Computed values

Compound & Space group & System & Functional & Remark & Result \\
\hline
amorphous SiO2 with 4.1 OH per nm² & - & reaction O-H* + O-Ru(EtCp)* → (O)2Ru* + EtCpH (later ligand exchange; following O-H* + Ru(EtCp)(dmpd) → O-Ru(EtCp)* + Hdmpd; the grafted Ru is bonded to one O and one OH of the surface; dmpd = 2,4-dimethylpentadienyl), 1.45 nm² cell & transition-state theory on r2SCAN+rVV10 & this method missed its lab check on barriers; a spin crossing wasn't calculated; may be largely strain; one patch of a glass that a learned potential made; the products lie above the transition state & log10 of the rate constant of crossing the barrier in s⁻¹ (100 °C) 1.9; log10 of the rate constant of crossing the barrier in s⁻¹ (200 °C) 4.2; log10 of the rate constant of crossing the barrier in s⁻¹ (300 °C) 5.7; log10 of the rate constant of crossing the barrier in s⁻¹ (400 °C) 6.8 \\
wurtzite AlN doped with 4.17% Cr on the cation sites & - & zero external stress, random alloy modelled by one Al46Cr2N48 SQS & r²SCAN & - & longitudinal sound speed along c at open circuit 10.79 km/s \\
[Al(C7H5O2)(H2O)5]²⁺(aq) & - & octahedral, singlet, ligand bound by 1 carboxyl O; ligand, in any protonation state: benzoate & ωB97M-V/SMD//B3LYP-D4 with no outer waters & - & Wiberg bond order from Al to the ligand's carboxyl O 0.45; lowest Wiberg bond order from Al to water 0.35; highest Wiberg bond order from Al to water 0.39 \\
monoclinic ZrO2, space group P21/c, doped with cobalt (6.25% of cation sites) and containing 3.12% compensating oxygen vacancies & - & zero external stress, random alloy modelled by one Zr30Co2O62 SQS & GGA-PBEsol & not checked against measurements & shortest edge of the pseudocubic cell 5.138 Å; middle edge of the pseudocubic cell 5.185 Å; longest edge of the pseudocubic cell 5.298 Å \\
Al(acac)I adsorbed on Al/Ni-terminated NiAl(110) & - & acac: acetylacetonate & rev-vdW-DF2 & some starts fell apart, so it may be short-lived & net Bader charge on the adsorbate 0.48 e; work function change on adsorption (one adsorbate per 0.94 nm²) -0.77 eV; highest harmonic wavenumber of the adsorbate 3115 cm-1 \\
orthorhombic SiZr & Cmcm, orthorhombic & off-center O on Si's site & r2SCAN + defect scattering theory & not checked against measurements & residual resistivity in the dilute limit (averaged over directions) 31.2 μΩ cm per at.%; residual resistivity in the dilute limit (along a) 36.0 μΩ cm per at.%; residual resistivity in the dilute limit (along b) 34.1 μΩ cm per at.%; residual resistivity in the dilute limit (along c) 23.5 μΩ cm per at.% \\
a-In-Ga-O (cation ratio In:Ga = 3:1) & - & O atom (bonded to 3 In; to 4 In without the defect; 3.55 Å from the defect) at interstitial H (charge -1; as a hydroxyl; nearest metals In at 2.6 Å, In at 2.7 Å, In at 2.8 Å, In at 2.9 Å and In at 3.1 Å) & HSE06 on r2SCAN geometries & such values missed their lab check; a learned potential made the glass; it may ionize in a larger cell; metals trap two of the electrons, and in HSE06 such forms are almost never as stable as charge +1 & quadrupole coupling C_Q of ¹⁷O 4.91 MHz \\
(10-10)-oriented wurtzite ZnO with H adsorbed on its bare surface to an areal density of 1.5 nm⁻² & - & reaction H(g) → H(surface), surface unit cell of 1.34 nm² & HSE06//r2SCAN+rVV10 & not checked against measurements & mean reaction energy (from zero up to this coverage) -2.56 eV \\
CHCC surface species on a RuAl(100) slab with aluminum termination & - & - & rev-vdW-DF2 & this method missed its lab check & formation energy (against CH4(g) and H2(g)) 4.81 eV \\
gaseous GaBr3 in the saturated vapor over solid Ga2Br6 & - & molecular crystal, space group P21/c, Z = 2 in the primitive cell & r2SCAN+rVV10//rev-vdW-DF2 & the same calculation in rev-vdW-DF2 missed its lab check on differences between like compounds; melting and decomposition are ignored; a very soft mode may overstate the entropy and pressure & mole fraction (at the temperature where the vapor pressure is 1 Torr) 0.046 \\
Na-atom interstitial in amorphous SiCN:H film material with hydrogen concentration of 39 at.% & - & charge state +1, averaged over cells & HSE06 on r2SCAN geometries & not checked against measurements; the glass is a bond-switching model & barrier to migrate 10 Å from its lowest site 0.86 eV \\
HfO2/nitrided SiO2 on Si(001) & - & Si atom (bonded to 3 O at 1.62 to 1.69 Å and 1 N at 1.67 Å; at the SiO2/HfO2 interface nearest the channel's lower face) in a stack & HSE & one small model of the interface & intrinsic-atomic-orbital (IAO) charge of Si (ground state) 1.67 e \\
underdense amorphous InGaZnO4 of density 4.75 g/cm³ & - & O atom (neighbours In at 2.08 Å (which has 4 O), In at 2.10 Å (5 O), In at 2.23 Å (5 O), In at 2.56 Å (6 O)), sample 1, generated by quenching, no defect introduced & r2SCAN ΔSCF & not checked against measurements; a learned potential made the glass & core-level O 1s binding-energy shift (relative to its element's mean in the defect-free film) -0.06 eV \\
As–Hg pair (neutral atoms, isolated) & - & lowest-lying state found, classical elastic scattering, repulsive part of the interaction, Hg initially at rest, vs. As lab kinetic energy & scalar-relativistic r2SCAN & not checked against measurements & nuclear stopping cross section (at 137 eV) 266 eV Å²; nuclear stopping cross section (at 412 eV) 523 eV Å²; nuclear stopping cross section (at 1374 eV) 993 eV Å²; nuclear stopping cross section (at 4121 eV) 1640 eV Å² \\
loss of one Cl atom from adsorbed SiCl2I2 to the surface, forming SiClI2* and Cl*, on Si-terminated WSi2(112) in the tetragonal phase & - & - & optB88-vdW//rev-vdW-DF2 & not checked against measurements; an adsorbate has partly split & reaction energy (each species adsorbed separately) -0.60 eV \\
amorphous WO3 with an OH density of 4.1 nm⁻², as a model of native W oxide & - & reaction EtOH → OEt* + H* (by O-H scission; EtOH = ethanol), 1.46 nm² surface unit cell & r2SCAN+rVV10 & one patch of a glass that a learned potential made & H-O distance at the transition state (a bond that the reaction forms) 1.20 Å; O-W distance at the transition state (a bond that the reaction forms) 2.03 Å; O-H distance at the transition state (a bond that the reaction breaks) 1.22 Å; lower bound on the transition state's imaginary frequency 1134 cm-1 \\
AlN & P63mc, hexagonal & ordered alloy with B on 1 of 6 Al sites, wurtzite, charge-neutral Al5BN6 supercell, space group P31m, uniaxial tension along [0001], other stress components relaxed & r²SCAN & past the peak, where the crystal may have given way & volume change (at 9.1% tensile strain) 6.3 % \\
first transition state in the aqueous cleavage of the Si-C bond of Si(OH)3-CH2SiH3 (a cluster model of SiC or SiCO) by NH2O⁻ & - & 3 further explicit waters, etchant at 1 mol/L, associative path; at this point: Si-O forms & B3LYP-D4/C-PCM & - & Si-C distance (bond to the leaving group) 1.867 Å; magnitude of the imaginary frequency 124 cm-1; Si-O distance (forming bond) 2.324 Å; angle between the forming bond and the bond to the leaving group 83 degrees \\
gas-phase reaction SnCl3(OtBu) → SnCl2(OtBu) + Cl & - & - & PBE0-D3(BJ) & - & bond dissociation enthalpy at 298 K 346.1 kJ/mol; reaction entropy at 298 K and 1 bar 141 J/(mol K) \\
gas-phase reaction SiCl(CH3)3 + SiH3NHSiH3 → Si(CH3)3(N(SiH3)2) + HCl & - & second reactant: a molecular model of an imide bridge; surface modeled: silicon nitride & ωB97M-V//ωB97X-D3(BJ) & not checked against measurements & reaction enthalpy at 298 K 36.5 kJ/mol; Gibbs energy of reaction at 100 °C and 1 bar 49.7 kJ/mol; Gibbs energy of reaction at 200 °C and 1 bar 53.2 kJ/mol; Gibbs energy of reaction at 300 °C and 1 bar 56.5 kJ/mol; Gibbs energy of reaction at 400 °C and 1 bar 59.7 kJ/mol \\
NMe3 adsorbed on Mo(110), with half a layer of O in threefold hollows (2×1) & - & 0.89 intact molecules per nm² & rev-vdW-DF2 & not checked against measurements & adsorption energy (negative if bound) -0.90 eV \\
bare tetragonal W2N(001), of the β-Mo2N type & - & RuO4 adsorbed, 1.46 nm² surface unit cell & transition-state theory on r2SCAN+rVV10 & not checked against measurements; the slab has a lower form & Arrhenius activation energy of molecular desorption (250 °C) 11.37 eV; log10 of the prefactor of molecular desorption in s⁻¹ (250 °C) 18.4; log10 of the rate constant of molecular desorption in s⁻¹ (150 °C) -117.1; log10 of the rate constant of molecular desorption in s⁻¹ (250 °C) -91.2; log10 of the rate constant of molecular desorption in s⁻¹ (350 °C) -73.6; log10 of the rate constant of molecular desorption in s⁻¹ (450 °C) -61.0 \\
the gas-phase protolysis Si(CH3)3(N(CH3)2) + HI → SiI(CH3)3 + HN(CH3)2 & - & - & ωB97M-V//ωB97X-D3(BJ) & - & reaction enthalpy at 298 K -37.4 kJ/mol; Gibbs energy of reaction at 100 °C and 1 bar -43.1 kJ/mol; Gibbs energy of reaction at 200 °C and 1 bar -44.9 kJ/mol; Gibbs energy of reaction at 300 °C and 1 bar -46.7 kJ/mol; Gibbs energy of reaction at 400 °C and 1 bar -48.4 kJ/mol \\
α-Al2O3 & R-3c & Fe on Al's site, charge 0, spin 5/2, about C3 symmetry, nucleus: Al with 6 O at 1.85 to 1.97 Å, 2.82 Å from the atom with the most spin, mean of 3 alike & DD-PBE0 on HSE06 geometries & the isotropic part lacks core polarization & isotropic ²⁷Al hyperfine coupling a 0.42 MHz; axial ²⁷Al hyperfine coupling b (A∥ = a + 2b) 0.85 MHz \\